Simulation summary

According to r²SCAN, RbNiVS3 (P21/m) has a shortest Ni–S bond length of 2.20 Å, a shortest V–S bond length of 2.38 Å and a shortest Rb–S bond length of 3.25 Å.